compound, symmetry, case, functional, remark, result
hexagonal tantalum mononitride, P-6m2, "interstitial He, lowest-energy site, He coordinated by 3 N and 6 Ta", DFT (r2SCAN), -, shortest He-N distance 1.83 Å; shortest He-Ta distance 2.26 Å; distance of He from the nearest ideal N site 1.70 Å
amorphous In-Zn-O with In:Zn = 2:1, -, "In atom (bonded to 4 O; 3.65 Å from the defect) at interstitial H (charge -1; as H on metal; nearest metals In at 1.8 Å, In at 1.9 Å, Zn at 2.9 Å, In at 3.0 Å and Zn at 3.4 Å)", DFT (r2SCAN), "such values missed their lab check, which had only other elements; a learned potential made the glass; usually not the lowest form at this charge", quadrupole coupling C_Q of ¹¹⁵In -205 MHz; field-gradient asymmetry η 0.25
gas-phase dissociation ZrCl(OMe)3 → Zr(OMe)3 + Cl, -, -, B2GP-PLYP-D3(BJ)//ωB97X-D3(BJ), not checked against measurements, bond dissociation energy at 0 K 5.22 eV
fcc copper, -, -, hybrid DFT (HSE06), not checked against measurements, product ρλ of resistivity and mean free path (constant mean free path) 6.58 ×10⁻¹⁶ Ω m²
gaseous AlCl(NH2)2, -, name: diamidochloroaluminium, r2SCAN-D4//ωB97X-D3(BJ), this method's mean absolute error is over its lab check's limit, vertical ionization energy 9.17 eV
gaseous Sb(NMe2)3, -, -, PBE0-D3(BJ), -, dipole moment 0.26 D; HOMO energy -5.73 eV; calculated HOMO-LUMO gap 5.36 eV; zero-point energy 644.0 kJ/mol; standard entropy at 298 K 510 J/(mol K); harmonic wavenumber of the strongest infrared band 2955 cm-1
L21 InPt2Sc, -, after r2SCAN structural relaxation, HSE06 + Boltzmann transport with a constant mean free path, the same calculation in r2SCAN missed its lab check; the lattice has imaginary phonons at 295 K in one or more functionals, ordinary weak-field Hall coefficient at 295 K (negative if electron-like) 1.06 ×10⁻¹⁰ m³/C
polar o-Hf0.5Zr0.5O2 with 3.12% of the cations replaced by Mg and 1.56% of the O sites left vacant as compensation, -, "epitaxial constraint: polar phase (111), biaxial strain +2%, orientation of lowest energy for this phase, 1 SQS, Zr16Hf15MgO63", DFT (PBEsol), not checked against measurements, energy relative to the polar Pca21 film 0.0 meV per formula unit
beta-gallia, -, "Ga vacancy, charge 0, spin 1/2, on the Ga site with 4 O at a mean 1.84 Å, about C1 symmetry, nucleus: Ga with 6 O at 1.92 to 2.20 Å, 2.2 Å from the atom with the most spin", PBEsol on HSE06 geometries, this charge is never the stable one, net spin on the atom (in its Voronoi cell) -0.001 electrons
the reaction CH3C(C)C(C)CH* → CH3CC* + CHCC* on Ru(10-11), -, -, RPBE//rev-vdW-DF2, -, activation barrier from the adsorbed reactant 0.81 eV
"O-covered Mo(110) (0.50 ML, threefold sites, 2×1)", -, "O atom (bonded to N, and to Mo of the surface) of intact adsorbed N2O, at a coverage of 0.89/nm²", RPBE ΔSCF on r2SCAN+rVV10 geometries, "at best metastable, as a reacted form is lower", "core-level O 1s binding energy (from the Fermi level, calibrated to one measured line) 530.90 eV"
SiO2 on (110) silicon, -, "Si dangling bond (backed by three Si, a centre of the Pb family) near the interface, 0.9 Å into the Si from interface 1, total charge 0, reaction: Si• + NH3 → Si-NH2 + H", hybrid DFT (HSE06), "one path at one site in one model; the released atom ends up bonded, not free; an end point may not be fully relaxed; the path dips below its start; not checked against measurements", reaction energy (final less initial state) 0.18 eV
complex of a Zn vacancy and added H near the a-HfO2/a-InGaZn4O7 heterointerface, -, 2.2 Å into the a-InGaZn4O7 from interface 1, TASK, one site in one model; one charge is only metastable; the glass itself may hold the carrier; the passivant doesn't stay bonded at the defect; the defect moves or rebonds away from this site; includes a wider rearrangement of the stack; the same calculation in HSE06 missed its lab check, transition level above valence band of amorphous InGaZn4O7 (+3/+2) -0.40 eV
bulk solid CuCl, F-43m, etch reaction CuCl(s) + NH3(g) → Cu(NH2)(g) + HCl(g), RPBE//r2SCAN+rVV10, only r2SCAN+rVV10 has a lab check's verdict, overall reaction energy per atom removed 2.60 eV
amorphous WO3 with 4.1 OH per nm² (a model of tungsten's native oxide), -, "reaction O-[C3H9Si]* + Hf(NMe2)4 → O-Hf(NMe2)3* + [C3H9Si]NMe2 (Hf(NMe2)4 = tetrakis(dimethylamido)hafnium) at a full inhibitor layer of (dimethylamino)trimethylsilane (bound by SiMe3(NMe2) + H* → SiC3H9* + C2H7N; 2.7 per nm²), less one molecule per cell,, 1.46 nm² cell", rev-vdW-DF2//r2SCAN+rVV10, "not checked against measurements; from a constrained structure, not a true saddle; one patch of a glass that a learned potential made; the constraint may raise the top", transition-state energy (relative to the separated reactants) 1.76 eV; activation barrier (from the adsorbed state) 2.41 eV
regular Hf-O bond near the a-HfO2/a-InGaZnO4 interface, -, "1.5 Å into the amorphous HfO2 from interface 2, total charge 0, reaction: Hf-O + H2 → Hf-H + H-O", r2SCAN+rVV10, "one path at one site in one model; more than one step, with one saddle converged; not checked against measurements", energy of the transition state relative to the neutral site alone and H2 in the gas 2.17 eV
amorphous Ta2O5 with 4.7 OH per 100 Å² of surface, -, "reaction Ru(EtCp)(dmpd) → Ru(EtCp)* + dmpd* (Ru(EtCp)(dmpd) = (2,4-dimethylpentadienyl)(ethylcyclopentadienyl)ruthenium), A = 1.27 nm², P = 10 Pa", transition-state theory on ωB97M-V//r2SCAN+rVV10, r2SCAN+rVV10 missed its lab check on sticking probabilities; a lower path may exist; one patch of a glass that a learned potential made; the slab has a lower form; with estimated vibrations, log10 of the rate constant of the reaction from the adsorbed state in s⁻¹ (250 °C) -13.2
"mono-H-terminated Si(111), one H per top-layer Si", -, "etch step (*Si)SiCl3 + HF(g) + H2O(g) → *SiH + H2O(g) + SiCl3F(g) (HF breaking the last Si-Si back bond, with H2O as the proton's relay), lateral cell area of 1.15 nm²", HSE06-D3(BJ)//r2SCAN+rVV10, not checked against measurements, "co-adsorption energy of both molecules before reaction (negative if bound) -0.74 eV; reaction energy (from the separated reactants to the separated products) -0.62 eV; reaction energy (from the separated reactants to the adsorbed products, before desorption) -1.11 eV; desorption energy of both gaseous products 0.49 eV"
low-density a-InGaZnO4 model with ρ = 5.53 g·cm⁻³, -, "O atom (of a hydroxyl; neighbours Zn at 1.91 Å (which has 4 O), Zn at 1.97 Å (3 O); H at 1.002 Å; 1.0 Å from the defect) at interstitial H (charge -1; as a hydroxyl; nearest metals Zn at 2.4 Å, Zn at 2.5 Å, Zn at 2.7 Å, In at 3.2 Å and Ga at 3.3 Å)", LAK ΔSCF on r2SCAN geometries, "a learned potential made the glass; it may ionize in a larger cell; metals trap two of the electrons, and in HSE06 such forms are almost never as stable as charge +1; includes a lasting rearrangement of the glass; without the cell's charged background, about 0.2 eV higher per unit of positive charge", core-level O 1s binding-energy shift (relative to its element's mean in the defect-free film) 0.47 eV
polar orthorhombic (Pca21) HfO2 with Si on 3.12% of the cation sites and uncompensated vacancies on 3.12% of the O sites, -, "stress-free, one quasi-random Hf31SiO62 cell, single domain, axis 1 the long one and 3 along the polarization as counted from fluorite", DFT-LDA, not checked against measurements, piezoelectric constant e33 -1.70 C/m²; piezoelectric constant e31 -1.14 C/m²; piezoelectric constant e32 -1.23 C/m²; piezoelectric constant e15 -0.12 C/m²; piezoelectric constant e24 0.79 C/m²
GaHCl⁺ + Cl + 2e⁻ channel in electron ionization of gaseous GaHCl2, -, -, ωB97M-V//ωB97X-D3(BJ), not checked against measurements, thermochemical threshold energy at 0 K 11.83 eV
MoSi2(s) formation via Mo(C6H6)2(g) + 2/3 Si3H8(g) → MoSi2(s) + 2 C6H6(g) + 8/3 H2(g), -, -, ωB97M(2) with measured sublimation enthalpies and rev-vdW-DF2's formation energy of the solid, the same calculation in ωB97M-V missed its lab check, reaction enthalpy at 298 K -3.30 eV
the gas-phase reaction Ru(EtCp)(dmpd) + H2 → Ru(dmpd)H + EtCpH, -, "dmpd: 2,4-dimethylpentadienyl", CCSD(T)//PBE0-D3(BJ), not checked against measurements, reaction enthalpy at 298 K 315.7 kJ/mol
pristine W(110), -, "reaction SiH(NMe2)3 → Si(NMe2)3* + H* (SiH(NMe2)3 = tris(dimethylamino)silane) at a full inhibitor layer of aniline (bound by aniline → C6H6N* + ½ H2; 2.0 per nm²), less one molecule per cell,, A = 1.48 nm², P = 10 Pa", transition-state theory on optB88-vdW//r2SCAN+rVV10, "not checked against measurements; from a constrained structure, not a true saddle; with estimated vibrations", "log10 of the net rate per site in s⁻¹, ignoring competing reactions (150 °C) 4.3; log10 of the net rate per site in s⁻¹, ignoring competing reactions (250 °C) 4.3; log10 of the net rate per site in s⁻¹, ignoring competing reactions (350 °C) 4.2"
(10-10) slab in vacuum with 6 cation layers cleaved from bulk wurtzite GaN (space group P6_3mc), -, "2×1 slab, coverage of 1 H2O per 33 Å² on each face", r2SCAN+rVV10, not checked against measurements, polar displacement in the film's middle as a share of the bulk's (along the bulk's direction) 100 %; polar displacement of the cations relative to the anions in the film's middle (in-plane magnitude) 0.641 Å; polar displacement of the cations relative to the anions in the film's middle (out-of-plane magnitude) 0.000 Å
"NO(ads) on θ-phase CuAl2(001), Al termination", -, simulation cell of 1.46 nm² in the surface plane, rev-vdW-DF2, not checked against measurements; the surface itself rearranges, mean adsorption energy per adsorbate (negative if bound) (5.5 per nm²) -3.96 eV; mean adsorption energy per adsorbate (negative if bound) (6.8 per nm²) -3.82 eV
"OH-terminated m-HfO2(-111) (terminal OH: 2.3 nm⁻², bridging OH: 2.3 nm⁻²)", -, "C atom (in C6H17HfN2; bonded to 2 H, N and C; one of 2 alike) of the adsorbed product of the step O-Hf(NEtMe)3* → O-HfH(NEtMe)2* + MeN=CHMe (earlier: Hf(NEtMe)4 binds at O-H and loses NEtMe as HNEtMe), at a coverage of 0.76/nm²", PBEsol ΔSCF on r2SCAN+rVV10 geometries, "its lab check passed, but had no case like this; the product may have lower forms", "core-level C 1s binding energy (from the vacuum level of the adsorbate-free surface, calibrated to one measured line) 290.66 eV"
an isolated pair of neutral Co and Sn atoms, -, "lowest electronic state found, relative to the separate atoms", scalar-relativistic ωB97M-V, not checked against measurements, interaction energy (2.2 Å apart) -1.115 eV
"amorphous mixed oxide of indium, gallium and zinc in the atomic proportions 1:1:4", -, "10 O atoms (those within 4 Å of the defect) at an O vacancy (charge 0; the missing O was bonded to 1 In, 1 Ga and 1 Zn; nearest metals In at 1.1 Å, Zn at 1.8 Å, Ga at 2.9 Å, Zn at 3.1 Å and Zn at 3.3 Å)", DFT (r2SCAN), not checked against measurements; a learned potential made the glass, mean initial-state O 1s binding-energy shift (relative to the same atoms without the defect) -0.04 eV
one Al atom on free-standing pristine monolayer 1H-MoSe2, -, -, r2SCAN+rVV10, not checked against measurements, barrier to pass through the sheet from where it lands 1.98 eV
antipolar orthorhombic (Pbca) Hf0.5Zr0.5O2 doped with 6.25 cat.% Ti, -, "epitaxial constraint: polar phase (111), biaxial strain -2%, orientation of lowest energy for this phase, 1 SQS, Hf15Zr15Ti2O64", DFT-LDA, not checked against measurements, shortest edge of the pseudocubic cell 4.919 Å; middle edge of the pseudocubic cell 4.967 Å; longest edge of the pseudocubic cell 5.140 Å
"1.3×10²¹ cm⁻³ As-doped SiC (polytype 4H, P63mc, Si-site dopant fraction 2.78%)", -, "periodically repeated neutral dopants, k site coordinated by 4 C, r2SCAN lattice constants of the pristine host, site symmetry 3m, no SOC", DFT (r2SCAN), "not checked against measurements; another form is close in energy, and other methods may prefer it", number of free electrons per dopant 1